At the LAK level, orthorhombic BeCa2P2 (Ibam, no. 72) shows a V/N of 20.2 A^3/atom.

At the r2SCAN level, hexagonal Pb3Zr5B (P6_3/mcm, no. 193) shows a V/N of 21.3 A^3/atom.

According to HSE06, CsRb2OCl (I4/mcm) has a calculated minimum direct band gap of 1.70 eV, a D_calc of 3.56 g/cm^3 and a ΔE vs. competing phases of 31 meV/atom.

According to PBEsol, trigonal YAgSe2 (P-3m1, no. 164) has a B of 68 GPa, an elastic shear modulus of 22 GPa and a Young's modulus (Y) of 60 GPa.